DFT results

[PBEsol] Si2AsP (No. 38): formation enthalpy = -0.01 eV/atom
[r²SCAN] half-Heusler ErNiSb: formation enthalpy = -1.00 eV/atom
[PBEsol] ruthenium cobalt nickel silicide Ru2CoNiSi4 (No. 65): formation enthalpy = -0.50 eV/atom
[PBEsol] PbGe3Te4 (No. 6): formation enthalpy = -0.13 eV/atom
[PBEsol] Ti2Ta2Ru2Co3Ni3 (No. 1): formation enthalpy = -0.28 eV/atom
[rVV10] C34H24O2 (No. 15): formation enthalpy = -0.11 eV/atom
[r²SCAN] indium gallium aluminum antimonide In4GaAlSb6 (No. 8): formation enthalpy = -0.23 eV/atom
[r²SCAN] intermetallic Co4Sn (No. 166): formation enthalpy = 0.46 eV/atom
[PBEsol] barium niobium oxide BaNb6O16 (No. 38): formation enthalpy = -2.78 eV/atom
[HSE06] platinum palladium vanadium silicide PtPdV6Si4 (No. 6) (remark: doubtful: it includes the strain energy of another functional's geometry): formation enthalpy = -0.54 eV/atom
[PET-OMat-S (machine-learned potential)] intermetallic Hf5CoZn4 (No. 123): formation enthalpy = -0.23 eV/atom
[TM] intermetallic NbRu5Al4 (No. 123): formation enthalpy = -0.62 eV/atom
[vdW-DF-C09] titanium platinum telluride TiPtTe4 (No. 10) (remark: doubtful: it includes the strain energy of another functional's geometry): formation enthalpy = -0.39 eV/atom
[r²SCAN] Sc4SnPTe2 (No. 10): formation enthalpy = -1.28 eV/atom
[LDA] KYFeCl6 (P312) (remark: doubtful: it includes the strain energy of another functional's geometry): formation enthalpy = -1.84 eV/atom
[PBEsol] cesium platinum fluoride CsPtF6 (No. 166): formation enthalpy = -1.78 eV/atom
[LDA] intermetallic Ir3TiAl4 (No. 10) (remark: doubtful: it includes the strain energy of another functional's geometry): formation enthalpy = -0.72 eV/atom
[PBEsol] Sc4C2SbAs (No. 187): formation enthalpy = -0.85 eV/atom
[r²SCAN] Au3AsSeS2 (No. 8) (remark: doubtful: it includes the strain energy of another functional's geometry): formation enthalpy = -0.03 eV/atom
[PET-OMat-S (machine-learned potential)] CaCuBi (P4/nmm): formation enthalpy = -0.44 eV/atom
[HSE06] calcium lutetium oxide CaLu2O4 (No. 227): formation enthalpy = -3.47 eV/atom
[HSE06] BaSiS3 (No. 12): formation enthalpy = -1.48 eV/atom
[r²SCAN] Hg2ZnTe3 (Immm): formation enthalpy = -0.10 eV/atom
[PET-OMat-S (machine-learned potential)] magnesium indium nitride Mg2InN (No. 166): formation enthalpy = -0.50 eV/atom
[AM05] copper mercury indium sulfide CuHg2InS4 (No. 8): formation enthalpy = -0.34 eV/atom
[LAK] intermetallic HfFe4Zr (No. 216) (remark: doubtful: it includes the strain energy of another functional's geometry): formation enthalpy = -0.11 eV/atom
[PET-OMAD-S (machine-learned potential)] Sb3Se4 (No. 166) (remark: doubtful: it includes the strain energy of another functional's geometry): formation enthalpy = -0.18 eV/atom
[r²SCAN] magnesium palladium hydride Mg2PdH4 (No. 139): formation enthalpy = -0.25 eV/atom
[r²SCAN] barium lead tungsten oxide Ba2PbWO6 (No. 12): formation enthalpy = -2.58 eV/atom
[HSE06] intermetallic CoAu3In4 (No. 164): formation enthalpy = -0.04 eV/atom
[rVV10] TlCrO2Cl2 (No. 25), ferromagnetic: formation enthalpy = -1.22 eV/atom
[MS0] yttrium arsenide Y3As4 (No. 220) (remark: doubtful: it includes the strain energy of another functional's geometry): formation enthalpy = -1.16 eV/atom